Simulation summary

Ag4Al [Immm], at 15 GPa; GGA-PBEsol; lowest zone-centre optic mode frequency (negative when imaginary): 78.35 cm⁻¹
GeSiO4 [#9]; WC; calculated E_gap: 4.66 eV